First-principles data

| crystal | space group | method | remark | cross-section at the first peak of the F K edge by the Bethe-Salpeter equation [Mb] |
|---|---|---|---|---|
| Ba<sub>2</sub>TeF<sub>2</sub> | I4/mmm, no. 139 | the Bethe-Salpeter equation for an X-ray absorption spectrum (on r2SCAN's bands) | - | 1.26 |
| SnB<sub>2</sub>O<sub>3</sub>F<sub>2</sub> | P31m, no. 157 | the Bethe-Salpeter equation for an X-ray absorption spectrum (on r2SCAN's bands) | - | 1.10 |
| Li2ZrF6 | P-31m | the Bethe-Salpeter equation for an X-ray absorption spectrum (on r2SCAN's bands) | - | 1.23 |
| thallium hexafluoroantimonate | R-3m, no. 166 | the Bethe-Salpeter equation for an X-ray absorption spectrum (on r2SCAN's bands) | - | 1.76 |
| lithium fluorosulfonate | C2/m, no. 12 | the Bethe-Salpeter equation for an X-ray absorption spectrum (on r2SCAN's bands) | - | 3.22 |
| CsNaF2 | P4/nmm | the Bethe-Salpeter equation for an X-ray absorption spectrum (on r2SCAN's bands) | at one of F's 2 sites | 1.87 |
| BaAgSeF | P4/nmm, no. 129 | the Bethe-Salpeter equation for an X-ray absorption spectrum (on r2SCAN's bands) | - | 0.89 |
| rubidium fluorosulfite | P2<sub>1</sub>/m, no. 11 | the Bethe-Salpeter equation for an X-ray absorption spectrum (on r2SCAN's bands) | - | 2.09 |
| SbNS<sub>2</sub>F<sub>6</sub> | C2/m, no. 12 | the Bethe-Salpeter equation for an X-ray absorption spectrum (on r2SCAN's bands) | at one of F's 2 sites | 1.72 |
| lithium calcium hafnium fluoride Li<sub>2</sub>CaHfF<sub>8</sub> | I-4, no. 82 | the Bethe-Salpeter equation for an X-ray absorption spectrum (on r2SCAN's bands) | at one of F's 2 sites | 1.02 |
| BaZnF4 | Cmc21 | the Bethe-Salpeter equation for an X-ray absorption spectrum (on r2SCAN's bands) | at one of F's 4 sites | 1.35 |
| barium magnesium fluoride | Cmc2<sub>1</sub>, no. 36 | the Bethe-Salpeter equation for an X-ray absorption spectrum (on r2SCAN's bands) | at one of F's 4 sites | 2.01 |